DFT results

crystal	space group	system	functional	remark	result
Sn₂In₃Ni₄Sb	P3m1	biaxially strained by -1.2% in the (0001) plane	r2SCAN	-	density of states within about 0.2 eV of the Fermi level 0.360 states/eV per atom; energy relative to the unstrained cell 2.612 meV/atom; mean in-plane stress, positive in tension -1.892 GPa
FePdNi	Amm2	-	r2SCAN	-	density of states within about 0.2 eV of the Fermi level 0.682 states/eV per atom; spin polarisation near the Fermi level -59.96 %; largest spin moment on one atom 3.167 μB
nickel digermanide	C2/m	-	PBEsol	-	density of states within about 0.2 eV of the Fermi level 0.331 states/eV per atom
ZnPbTi4N2	P-6m2	-	r2SCAN	-	density of states within about 0.2 eV of the Fermi level 0.578 states/eV per atom
BaPbRuGe2	I4mm	-	r2SCAN+rVV10	-	density of states within about 0.2 eV of the Fermi level 0.632 states/eV per atom
MoSiO₂	P3m1	P = 1 GPa	r2SCAN	-	density of states within about 0.2 eV of the Fermi level 0.297 states/eV per atom; mean Fermi velocity 5.924 10⁵ m/s
ZnCuPdSr	R3m	-	WC	-	density of states within about 0.2 eV of the Fermi level 0.413 states/eV per atom; mean Fermi velocity 6.540 10⁵ m/s
NiSc₅Mg₄	P4/mmm	+2% axial strain along [001] at fixed cross-section	OFR2	-	density of states within about 0.2 eV of the Fermi level 0.960 states/eV per atom
BiZn₂CdSb	P3̄m1	biaxially strained by -1% in the (0001) plane	HSE06	-	density of states within about 0.2 eV of the Fermi level 0.236 states/eV per atom
CdZn₇Pt	Fmm2	-	HSE06	-	density of states within about 0.2 eV of the Fermi level 0.226 states/eV per atom
Ga₃Ir₂RuSc₃	P6̄2m	-	LDA	doubtful	density of states within about 0.2 eV of the Fermi level 0.769 states/eV per atom
TaTi₅	P6̄2m	uniaxial strain ε = -2.4% along [0001]	r2SCAN	-	density of states within about 0.2 eV of the Fermi level 1.335 states/eV per atom; energy relative to the unstrained cell 5.615 meV/atom; uniaxial stress, positive in tension -4.369 GPa
MoOs3	Pmmn	+1.5% biaxial strain in the (100) plane	PBEsol	-	density of states within about 0.2 eV of the Fermi level 0.758 states/eV per atom; energy relative to the unstrained cell 14.51 meV/atom; mean in-plane stress, positive in tension 10.54 GPa
Lu₃PBi₂	P3̄m1	biaxially strained by -0.75% in the (0001) plane	TASK	-	density of states within about 0.2 eV of the Fermi level 0.140 states/eV per atom
B₃AlN₃Sb	Pm	-	PBEsol	-	density of states within about 0.2 eV of the Fermi level 0.146 states/eV per atom
NiZr₃O	Cmcm	uniaxial strain ε = -1% along [100]	PBEsol	-	density of states within about 0.2 eV of the Fermi level 0.665 states/eV per atom; energy relative to the unstrained cell 1.115 meV/atom; uniaxial stress, positive in tension -2.283 GPa